DFT results

SrRh2P2 (space group I4/mmm), neutral P self-interstitial, 25-atom cell, from the pure elements / PBEsol / E_f 1.5 eV
TaNb2Mo2Si10 (space group Fmmm), neutral Mo-site vacancy, 45-atom cell, from the pure elements / vdW-DF3-opt1 (remark: doubtful: it includes the strain energy of another functional's geometry) / E_f 4.6 eV
Nb8As3P5 (space group Cmm2), neutral As-site vacancy (site 1 of 2), 32-atom cell, from the pure elements / r2SCAN+SOC (remark: doubtful: it includes the strain energy of another functional's geometry) / E_f 3.8 eV
Hf2Ga2Al (space group Fdd2), neutral Al-on-Hf antisite, 30-atom cell, from the pure elements / AM05 (remark: doubtful: it includes the strain energy of another functional's geometry) / E_f 2.2 eV
CsAgO (space group I4/mmm), neutral O self-interstitial, 36-atom cell, from the pure elements / r2SCAN+rVV10 (remark: doubtful: it includes the strain energy of another functional's geometry) / E_f 0.0 eV
LaTaN2O (space group Pbcm), neutral La vacancy, 40-atom cell, from the pure elements / r2SCAN / E_f 10.0 eV
TaTi2C2Si (space group P-3m1), neutral antisite Si on the C sublattice (next to 3 Ta and 3 Ti), 48-atom cell, from the pure elements / MACE-MPA-0 (machine-learned potential) / E_f 3.2 eV
Mg3Y3IrAgCu (space group P3), neutral Ag-on-Mg antisite, 27-atom cell, from the pure elements / SevenNet-0 (machine-learned potential) / E_f -0.1 eV
Pb3CdSn2Te6 (space group Pm), neutral Sn-site vacancy (site 2 of 2), 24-atom cell, from the pure elements / TM (remark: doubtful: it includes the strain energy of another functional's geometry) / E_f 1.1 eV
Ba4SrCa3 (space group P4/mmm), neutral Ba vacancy, 32-atom cell, from the pure elements / PET-OMat-S (machine-learned potential) / E_f 1.0 eV
RbKI2O6 (space group Pm), neutral interstitial H, 30-atom cell, from the pure elements / HSE06 / E_f 2.5 eV
Hf6Zr2Mn (space group P-62m), neutral Hf-site vacancy (14-fold site), 27-atom cell, from the pure elements / PBEsol / E_f 2.5 eV